First-principles data

At the HSE06 on r²SCAN geometries level, an O atom (bonded to 1 In and 2 Ga; 2.54 Å from the defect) at interstitial H (charge -1; as H on metal; nearest metals In at 1.9 Å, Ga at 2.4 Å, In at 2.6 Å, Ga at 2.9 Å and In at 3.0 Å) in amorphous InGaO_x (In/Ga = 2/1) (remark: such values missed their lab check; a learned potential made the glass; usually not the lowest form at this charge) shows a ¹⁷O quadrupolar coupling constant C_Q of 5.83 MHz.

At the HSE06 on r²SCAN geometries level, an O atom (bonded to 2 In and 2 Zn; 3.02 Å from the defect) at an O vacancy holding one H (charge +1; as H on metal; the missing O was bonded to 1 In and 3 Zn; nearest metals Zn at 1.9 Å, In at 1.9 Å, Zn at 2.1 Å, Zn at 2.6 Å and Zn at 3.3 Å) in amorphous InZnO_x (In/Zn = 1/1) (remark: such values missed their lab check; a learned potential made the glass) shows a ¹⁷O quadrupolar coupling constant C_Q of 3.76 MHz.

At the DFT-r2SCAN level, an O atom (bonded to 1 In and 3 Zn at 1.94 to 2.13 Å) in amorphous mixed oxide of indium, gallium and zinc in the atomic proportions 1:3:6 (defect-free, melt-quenched sample 1) (remark: such values missed their lab check; a learned potential made the glass) shows a ¹⁷O quadrupolar coupling constant C_Q of -1.93 MHz and a quadrupolar asymmetry parameter ηQ of 0.56.

At the DFT-r2SCAN level, an O atom (bonded to 3 In and 1 Ga; 2.95 Å from the defect) at interstitial H (charge +1; as a hydroxyl; nearest metals Ga at 2.5 Å, Zn at 2.5 Å, Zn at 2.7 Å, Ga at 2.8 Å and Ga at 3.0 Å) in amorphous InGaZnO4 (remark: such values missed their lab check; a learned potential made the glass; includes a lasting rearrangement of the glass) shows a ¹⁷O quadrupolar coupling constant C_Q of -2.25 MHz and a quadrupolar asymmetry parameter ηQ of 0.49.